When S on C's site next to Ti on Si's site in 4H-SiC [P63mc] (4H polytype, charge 0, spin 1, on the quasi-cubic site of C and the quasi-cubic site of Si, about C3v symmetry, nucleus: Si with 3 C at 1.84 to 1.86 Å and 1 S at 2.16 Å, 3.73 Å from the atom with the most spin, mean of 3 alike) is calculated with DD-PBE0 on HSE06 geometries, the net spin on the atom (in its Voronoi cell) is 0.036 electrons.